[r²SCAN+U] Sr₂MnSnO₆ (Fm3̄m): V/N = 12.1 Å^3/atom
[r2SCAN] ReO3-type CaHfF₆: V/N = 19.2 Å^3/atom
[r²SCAN+rVV10] Cs₄Bi₂O₅ (Cm): V/N = 27.1 Å^3/atom
[r2SCAN] MgGa₃ (Pm3̄m): V/N = 17.8 Å^3/atom
[r2SCAN] Ti₆ZnBi (Pm3̄): V/N = 17.5 Å^3/atom
[r2SCAN] SrPt2InGe (P21/m): V/N = 21.4 Å^3/atom
[r2SCAN] Sr3CaAu2 (C2/m): V/N = 37.5 Å^3/atom
[r2SCAN] Sr₂Zn₂Sn₃ (Cmcm): V/N = 26.9 Å^3/atom